Within DFT-r2SCAN, 4H-SiC (space group P6₃mc) in which Ti replaces 2.78% of the C atoms (1.3×10²¹ cm⁻³) (neutral dopant in a periodic supercell, quasi-cubic site with 4 Si neighbors, undoped r2SCAN lattice parameters, C$_s$ site symmetry, without SOC) (remark: not checked against measurements) is found to have a centre of the Ti d level in the conduction band measured from the top of the valence band of 3.08 eV, a lower edge of the Ti d level in the conduction band relative to the VBM of 2.72 eV, a maximum energy of the Ti d band within the conduction band (VBM = 0) of 4.29 eV, an occupancy of the Ti d level in the conduction band of 0.0 % and a Ti site-projected character of the CB-resonant Ti d state of 47 %.